DFT results

We ran transition-state theory on rev-vdW-DF2//r²SCAN+rVV10 on the reaction OH* + HexSH → C6H13S* + H2O (HexSH = hexanethiol) on amorphous SiO2 with 4.1 OH per nm² (1.45 nm² cell, gas at 10 Pa) (remark: this method missed its lab check on sticking probabilities; one patch of a glass that a learned potential made; the slab has a lower form) and found that its log10 of the net rate per site in s⁻¹ at 150 °C, ignoring competing reactions is -8.5, its log10 of the net rate per site in s⁻¹ at 250 °C, ignoring competing reactions is -7.2, its log10 of the net rate per site in s⁻¹ at 350 °C, ignoring competing reactions is -6.3 and its log10 of the net rate per site in s⁻¹ at 450 °C, ignoring competing reactions is -5.6.